Calculated properties

- thermal ALD of Ir on Ir(111) from Ir(EtCp)(CO)2, then H2, doses: 10 Pa for 2 s then 100 Pa for 10 s, with 5 s purges: a mean-field microkinetic model on optB88-vdW//rev-vdW-DF2 (worse than guessing on published processes) (remark: this model missed its lab check; the precursor already loosens a ligand as it lands; the model has no sink for the precursor's carbon, so any that stays limits growth; unlimited, CVD-like growth from an endless supply of gas, with solid C favoured) net Ir growth per cycle (300 °C) 7.4 atoms/nm², net Ir growth per cycle (400 °C) 300 atoms/nm²
- thermal ALD of IrSi on Si-terminated IrSi(011) (b < a < c setting) using IrF6 followed by SiH3CH3, doses: 10 Pa for 2 s then 100 Pa for 10 s, with 5 s purges: a mean-field microkinetic model on optB88-vdW//rev-vdW-DF2 (worse than guessing on published processes) (remark: this model missed its lab check; depends on steps whose barriers are unknown; some by-products' volatility is assumed; saturation is unsure, as dense layers rebuild the surface; self-limited growth, off the film's composition) net Ir growth per cycle (100 °C) 2.2 atoms/nm², net Si growth per cycle (100 °C) 0.00 atoms/nm², net Ir growth per cycle (200 °C) 2.9 atoms/nm², net Si growth per cycle (200 °C) 0.24 atoms/nm²